First-principles data

When an O vacancy near the interface of monoclinic HfO2(001) on amorphous SiO2 (0.2 Å into the monoclinic HfO2 from interface 1, at a site bonded to 2 Hf + 1 Si) is calculated with HSE06 (remark: one site in one model; a metastable level; this method missed its lab check), the E(+1/0) − Ev, m-HfO2 is 2.66 eV, the thermodynamic transition level (+1/0) below the monoclinic HfO2 CBM is 3.02 eV, the thermodynamic transition level ε(+1/0) relative to the valence band maximum of amorphous SiO2 is 3.21 eV and the trap depth below the conduction band of amorphous SiO2, +1/0 transition is 4.26 eV.